DFT results

| formula | space group | case | method | result |
|---|---|---|---|---|
| PtSnS2Se2 | C2/m | under uniaxial strain of +0.8% in the [001] direction | r2SCAN+D3(BJ) | wavenumber of the lowest-lying optical phonon at the Brillouin zone centre (negative if imaginary) 87.35 cm⁻¹ |
| hexagonal Mn3Ge | P63/mmc | -2.4% biaxial strain in the (11-20) plane | DFT (PBEsol) | wavenumber of the lowest-lying optical phonon at the Brillouin zone centre (negative if imaginary) 115.5 cm⁻¹ |
| ordered Ba0.75Ca0.25O | Cmmm | - | r2SCAN+D3(BJ) | wavenumber of the lowest-lying optical phonon at the Brillouin zone centre (negative if imaginary) -84.57 cm⁻¹; relative permittivity ε_r (electronic contribution, averaged over directions) 3.874; orientationally averaged refractive index in the long-wavelength limit 1.968 |
| Al5Pt | P-3m1 | - | DFT (LDA) | wavenumber of the lowest-lying optical phonon at the Brillouin zone centre (negative if imaginary) 72.18 cm⁻¹ |